tetragonal FeIrMn2Os2 [P4/mmm] by r²SCAN → mass density 15.40 g/cm³, E_hull (compound itself excluded from the hull) 71 meV/atom, E_coh 5.88 eV atom⁻¹, density of states at the Fermi level 0.57 per eV per atom
orthorhombic O2S [Aea2] by r2SCAN+rVV10 → mass density 2.09 g/cm³, E_hull (compound itself excluded from the hull) -32 meV/atom, E_coh 3.99 eV atom⁻¹ [measured: O2S (phase not stated): density 1.928 g/cm³ (82 K)]
B2 CuSc [Pm-3m], no spin by r²SCAN → mass density 5.32 g/cm³, E_coh 4.23 eV atom⁻¹, density of states at the Fermi level 0.619 per eV per atom
orthorhombic I3InMg [Pnma] by r²SCAN → mass density 4.66 g/cm³, E_hull (compound itself excluded from the hull) 14 meV/atom, E_coh 2.52 eV atom⁻¹
monoclinic AcInLa4Ni2Pd2 [P2/m] by r²SCAN → mass density 7.93 g/cm³, E_hull (compound itself excluded from the hull) 42 meV/atom, E_coh 4.45 eV atom⁻¹, density of states at the Fermi level 0.79 per eV per atom
tetragonal BCuPb2S4 [I-4] by r²SCAN → mass density 6.32 g/cm³, E_hull (compound itself excluded from the hull) 116 meV/atom, E_coh 3.88 eV atom⁻¹
tetragonal BNaS2 [I-42d] by r²SCAN → mass density 2.46 g/cm³, E_coh 4.13 eV atom⁻¹
trigonal Pt8Zn [P-3m1] by r²SCAN → mass density 19.91 g/cm³, E_hull (compound itself excluded from the hull) 0 meV/atom, E_coh 5.40 eV atom⁻¹, density of states at the Fermi level 1.25 per eV per atom
rhombohedral CsSc2Te4Y [R3m] by r²SCAN → mass density 5.28 g/cm³, E_coh 4.22 eV atom⁻¹, density of states at the Fermi level 0.308 per eV per atom
MnCu3As2 [Pmma] by r²SCAN → mass density 7.51 g/cm³, E_coh 3.55 eV atom⁻¹, density of states at the Fermi level 0.272 per eV per atom
orthorhombic BCU [Cmcm] by r²SCAN → mass density 11.88 g/cm³, E_hull (compound itself excluded from the hull) -40 meV/atom, E_coh 6.94 eV atom⁻¹, density of states at the Fermi level 0.54 per eV per atom
orthorhombic Ca3InIr3 [Cmcm] by r²SCAN → mass density 8.55 g/cm³, E_hull (compound itself excluded from the hull) 28 meV/atom, E_coh 4.80 eV atom⁻¹, density of states at the Fermi level 0.49 per eV per atom
rhombohedral P2Se6Zr [R3] by optB86b-vdW → mass density 4.28 g/cm³, E_hull (compound itself excluded from the hull) 42 meV/atom
orthorhombic Cd3MgTe4 [Amm2] by r2SCAN+rVV10 → mass density 5.28 g/cm³, E_hull (compound itself excluded from the hull) 2 meV/atom, E_coh 2.62 eV atom⁻¹
monoclinic O20Sn3Ta7 [Cc] by r²SCAN → mass density 8.21 g/cm³, E_coh 6.79 eV atom⁻¹, density of states at the Fermi level 0.174 per eV per atom
cubic Mg23Tb6 [Fm-3m] by BEEF-vdW → mass density 3.45 g/cm³, density of states at the Fermi level 0.70 per eV per atom